DFT results

B2Ba2O6Zn [#12] by DFT (r2SCAN) → average QTAIM charge of Ba 1.61 e, average QTAIM charge of Zn 1.42 e, average QTAIM charge of B 2.38 e, average QTAIM charge of O -1.57 e
PtAuSb [C2/m] by DFT (r2SCAN) → ωp 5.80 eV, rms electron group velocity at EF 8.14 ×10⁵ m/s, product of electrical resistivity ρ and carrier mean free path λ 12.7 ×10⁻¹⁶ Ω m², lowest plasma frequency ωp 5.16 eV, max. plasma freq. 6.48 eV, resistivity–mean free path product along the best axis 10.5 ×10⁻¹⁶ Ω m²
Br7Cs2Mg2Rb [#139] by r2SCAN+rVV10 → hull distance 27 meV per atom, cohesion energy 3.26 eV atom⁻¹, ρ_calc 4.01 g/cc
IIrLa [#164] by r2SCAN+rVV10 → volume-normalised absorption cross-section of a small spherical particle in water over 400–700 nm 11 μm²/μm³, volume-normalised absorption cross-section of a small spherical particle in water over 700–1350 nm 3.3 μm²/μm³
CrGaO6Te [#102] by r2SCAN+U shifted to the HSE06 gap → no(589 nm) 2.02, n (E ∥ c, λ = 589 nm) 2.15
C8H12I2 [#15] by r2SCAN+rVV10 → effective mass of electrons along the crystallographic b axis 1.6 m0, me* at 5° from [10−1] 1.7 m0, me* at 4° from [101] 4.7 m0
La4Rh [#141] by DFT (r2SCAN) → ωp 2.51 eV, rms electron group velocity at EF 3.06 ×10⁵ m/s, product of electrical resistivity ρ and carrier mean free path λ 25.9 ×10⁻¹⁶ Ω m², lowest plasma frequency ωp 2.41 eV, max. plasma freq. 2.69 eV, resistivity–mean free path product along the best axis 22.3 ×10⁻¹⁶ Ω m²
Au2F8Pd [#12] by r2SCAN+rVV10 → in-plane electron mass 0.52 m0, n-type DOS effective mass 5.8 m0, conduction band effective density of states Nc at 300 K 3.5e+20 cm⁻³, energy of the next same-spin conduction band above the lowest conduction band 0.76 eV, hole mass 1.7 m0, in-plane effective mass of holes 1.2 m0
Mn2NiSe4 [#227] by DFT (r2SCAN) → total magnetic moment per atom 0.86 μB/atom
Au2SrZn3 [#12] by DFT (r2SCAN) → bare intraband plasma frequency ħω_p 4.59 eV, lowest principal unscreened plasma frequency 2.90 eV, lowest volume plasmon energy Ep 10.07 eV, plasmonic quality factor −ε1/ε2 at 633 nm 0.96, total solar absorptance of an opaque surface 26 %, VLT (10 nm film) 28 %
KAg2RuBr8 [P-1] by r2SCAN+rVV10 → principal component of the electric field gradient at the potassium site 1.27 ×10²¹ V/m², EFG asymmetry parameter η at the K site 0.87, modulus of the potassium nuclear quadrupole coupling e²Qq/h 1.85 MHz, highest pure quadrupole resonance frequency of potassium 1.03 MHz, principal component of the electric field gradient at the silver site -1.90 ×10²¹ V/m², EFG asymmetry parameter η at the Ag site 0.85
BiIn2Sr [#123] by r2SCAN+rVV10 → Sr 4d PDOS at EF (states/eV/Sr atom) 0.28, In 5s PDOS at EF (states/eV/In atom) 0.11, In 5p PDOS at EF (states/eV/In atom) 0.37, Bi 6s PDOS at EF (states/eV/Bi atom) 0.040, Bi 6p PDOS at EF (states/eV/Bi atom) 0.34
Cs2RbInP2 [Ibam] by r2SCAN+rVV10 → average QTAIM charge of Cs 0.70 e, average QTAIM charge of Rb 0.71 e, average QTAIM charge of In 0.77 e, average QTAIM charge of P -1.44 e
Ca2Cu3Ge4Rh [#115] by DFT (r2SCAN) → calculated E_gap 0.00 eV
Ba3ZnIn4 [Pmmn] by DFT (r2SCAN) → B0 29 GPa
AlLa2OY [#123] by DFT (r2SCAN) → principal component of the electric field gradient at the lanthanum site -6.68 ×10²¹ V/m², EFG asymmetry parameter η at the La site 0.25, modulus of the lanthanum nuclear quadrupole coupling e²Qq/h 33.3 MHz, highest pure quadrupole resonance frequency of lanthanum 7.09 MHz, principal component of the electric field gradient at the yttrium site -9.71 ×10²¹ V/m², EFG asymmetry parameter η at the Y site 0.00